Computed values

optB88-vdW//r2SCAN+rVV10 predicts that bis(ethylcyclopentadienyl)ruthenium adsorbed on a full inhibitor layer of bis(dimethylamino)dimethylsilane (bound by SiMe2(NMe2)2 + H* → SiC4H12N* + C2H7N; 2.0 per nm²) on OH- and NH-terminated β-Si3N4(0001) (6.0 OH/nm², 6.0 NH/nm²) (1.50 nm² surface unit cell) (remark: not checked against measurements; the slab has a lower form) has a non-dissociative adsorption energy (negative if bound) of -0.80 eV.
HSE06-D3(BJ)//r2SCAN+rVV10 predicts that bis(2,4-dimethylpentadienyl)ruthenium adsorbed on a full inhibitor layer of bis(dimethylamino)dimethylsilane (bound by SiMe2(NMe2)2 + H* → SiC4H12N* + C2H7N; 2.1 per nm²) on non-crystalline SiO2 with 4.1 surface OH groups per square nanometer (1.45 nm² surface unit cell) (remark: not checked against measurements; one patch of a glass that a learned potential made; the slab has a lower form) has a non-dissociative adsorption energy (negative if bound) of -0.92 eV.
rev-vdW-DF2//r2SCAN+rVV10 predicts that tricarbonyl(trimethylenemethane)ruthenium adsorbed on a full inhibitor layer of trimethylamine (bound by NMe3 → C3H8N* + ½ H2; 3.2 per nm²), less one molecule per cell, on bare Ru(0001) (1.57 nm² cell) (remark: not checked against measurements; it binds more strongly between the inhibitors) has a non-dissociative adsorption energy (negative if bound) of -0.66 eV.
rev-vdW-DF2//r2SCAN+rVV10 gives bis(ethylbenzene)molybdenum adsorbed on a full inhibitor layer of 3-hexyne (bound by hexyne → C6H9* + ½ H2; 3.4 per nm²), less one molecule per cell, on bare (110) face of tungsten (1.48 nm² surface unit cell) (remark: not checked against measurements; a structure isn't fully relaxed) a non-dissociative adsorption energy (negative if bound) of -0.93 eV.
ωB97M-V//r2SCAN+rVV10 predicts that HfI4 adsorbed on a full inhibitor layer of bis(dimethylamino)dimethylsilane (bound by SiMe2(NMe2)2 + H* → SiC4H12N* + C2H7N; 1.7 per nm²), less one molecule per cell, on non-crystalline HfO2 with 6.7 surface OH groups per square nanometer (1.19 nm² surface unit cell) (remark: not checked against measurements; one patch of a glass that a learned potential made) has a non-dissociative adsorption energy (negative if bound) of -1.57 eV.
optB88-vdW//r2SCAN+rVV10 gives Mo(CO)6 adsorbed on a full inhibitor layer of 1-octanethiol (bound by OctSH + OH* → C8H17S* + H2O; 4.5 per nm²) on amorphous Al2O3 with 7.2 OH per nm² (1.11 nm² cell) (remark: not checked against measurements; one patch of a glass that a learned potential made; the slab has a lower form) a non-dissociative adsorption energy (negative if bound) of -0.62 eV.